First-principles data

MoCo$_{2}$ (001) [No. 63], 10.2 Å film; PBEsol; average nearest-neighbor distance: 2.457 angstrom; extent of the slab's atomic coordinates along the surface normal: 8.160 angstrom; min. internuclear distance: 2.438 angstrom
VMo (111) [No. 227], 10.5 Å film; r²SCAN; average nearest-neighbor distance: 2.540 angstrom; extent of the slab's atomic coordinates along the surface normal: 9.226 angstrom; min. internuclear distance: 2.414 angstrom
ScIrO$_{4}$ (001) [No. 14], 3.5 Å film; r²SCAN; average nearest-neighbor distance: 1.883 angstrom; extent of the slab's atomic coordinates along the surface normal: 2.900 angstrom; min. internuclear distance: 1.810 angstrom
SrHfB2C2(11-20) slab [P-3m1], 7.4 Å thin film; r²SCAN; average nearest-neighbor distance: 1.976 angstrom; extent of the slab's atomic coordinates along the surface normal: 7.843 angstrom; min. internuclear distance: 1.605 angstrom
Ca$_{4}$Mg (110) [No. 87], 6.8 Å film; r²SCAN; average nearest-neighbor distance: 3.419 angstrom; extent of the slab's atomic coordinates along the surface normal: 4.838 angstrom; min. internuclear distance: 3.386 angstrom
Au$_{5}$Cu (110) [No. 123], 8.1 Å film; r²SCAN; average nearest-neighbor distance: 2.749 angstrom; extent of the slab's atomic coordinates along the surface normal: 6.103 angstrom; min. internuclear distance: 2.612 angstrom
Hf$_{3}$C$_{2}$N (10-10) [No. 164], 11.2 Å film; r²SCAN; average nearest-neighbor distance: 2.177 angstrom; extent of the slab's atomic coordinates along the surface normal: 9.945 angstrom; min. internuclear distance: 2.048 angstrom
Ru$_{2}$CoCuAl$_{2}$ (110) [No. 123], 8.2 Å film; r²SCAN; average nearest-neighbor distance: 2.483 angstrom; extent of the slab's atomic coordinates along the surface normal: 6.448 angstrom; min. internuclear distance: 2.433 angstrom
AuSn$_{5}$P$_{4}$ (100) [No. 139], 7.8 Å film; r²SCAN; average nearest-neighbor distance: 2.656 angstrom; extent of the slab's atomic coordinates along the surface normal: 6.267 angstrom; min. internuclear distance: 2.619 angstrom
Sr$_{2}$Pd (101) [No. 140], 7.6 Å film; r²SCAN (remark: doubtful: the cell's symmetry or starting geometry may have kept it from a lower structure); average nearest-neighbor distance: 3.076 angstrom; extent of the slab's atomic coordinates along the surface normal: 6.052 angstrom; min. internuclear distance: 2.962 angstrom
MgCdZnSe$_{3}$ (10-10) [No. 186], 10.8 Å film; HSE06; average nearest-neighbor distance: 2.502 angstrom; extent of the slab's atomic coordinates along the surface normal: 9.092 angstrom; min. internuclear distance: 2.346 angstrom
NaSO$_{2}$ (001) [No. 13], 8.6 Å film; PBEsol; average nearest-neighbor distance: 1.719 angstrom; extent of the slab's atomic coordinates along the surface normal: 7.363 angstrom; min. internuclear distance: 1.517 angstrom
Mg$_{2}$NbIr (110) [No. 216], 4.5 Å film; r²SCAN; average nearest-neighbor distance: 2.595 angstrom; extent of the slab's atomic coordinates along the surface normal: 4.050 angstrom; min. internuclear distance: 2.479 angstrom
SnCdSe$_{2}$ (110) [No. 123], 8.7 Å film; PBEsol; average nearest-neighbor distance: 2.806 angstrom; extent of the slab's atomic coordinates along the surface normal: 5.866 angstrom; min. internuclear distance: 2.737 angstrom
RaRhF$_{6}$ (11-20) [No. 166], 7.6 Å film; r²SCAN; average nearest-neighbor distance: 2.028 angstrom; extent of the slab's atomic coordinates along the surface normal: 6.471 angstrom; min. internuclear distance: 1.875 angstrom
Sc$_{2}$TaNbGe$_{2}$, (001)-oriented slab, about 15 Å thick, with Zr for the outermost Sc; PBEsol; average nearest-neighbor distance: 2.767 angstrom; vertical height h between the lowest and highest atoms: 12.22 angstrom; nearest-neighbor distance between a substituted site and the rest of the film: 2.774 angstrom
Ta2Nb2Ru [I4/mmm], (110) surface, 9.0 Å film; r²SCAN; average nearest-neighbor distance: 2.689 angstrom; extent of the slab's atomic coordinates along the surface normal: 6.933 angstrom; min. internuclear distance: 2.580 angstrom
Cr$_{2}$As (100) [No. 129], 8.7 Å film; PBEsol (remark: doubtful); average nearest-neighbor distance: 2.400 angstrom; extent of the slab's atomic coordinates along the surface normal: 7.378 angstrom; min. internuclear distance: 2.375 angstrom
Hf$_{2}$Ta$_{2}$CN$_{3}$ (11-20) [No. 164], 4.6 Å film; r²SCAN; average nearest-neighbor distance: 2.062 angstrom; extent of the slab's atomic coordinates along the surface normal: 2.983 angstrom; min. internuclear distance: 2.001 angstrom
ordered Mg$_{0.8}$Zn$_{0.2}$In (101) [No. 123], 9.4 Å film; PBEsol; average nearest-neighbor distance: 2.986 angstrom; extent of the slab's atomic coordinates along the surface normal: 8.581 angstrom; min. internuclear distance: 2.619 angstrom
SnPb$_{3}$HgSe$_{5}$ [No. 8]; r²SCAN (remark: doubtful: the cells may differ in a second way, such as a distortion that only some of them made, so their differences needn't come from the stated change); average nearest-neighbor distance: 2.896 angstrom; unit-cell parameter a: 14.23 angstrom; conventional unit-cell parameter β: 117.4 degrees; mean interatomic distance between tin and its 6 nearest neighbouring atoms: 3.024 angstrom
RuPt$_{3}$ (110) [No. 123], 5.8 Å film; r²SCAN; average nearest-neighbor distance: 2.667 angstrom; extent of the slab's atomic coordinates along the surface normal: 3.833 angstrom; min. internuclear distance: 2.625 angstrom
PbSnSTe (010) [No. 8], 8.6 Å film; HSE06; average nearest-neighbor distance: 2.732 angstrom; extent of the slab's atomic coordinates along the surface normal: 6.738 angstrom; min. internuclear distance: 2.525 angstrom
PbCdSnS$_{3}$ (11-20) [No. 156], 4.0 Å film; HSE06; average nearest-neighbor distance: 2.582 angstrom; extent of the slab's atomic coordinates along the surface normal: 2.290 angstrom; min. internuclear distance: 2.538 angstrom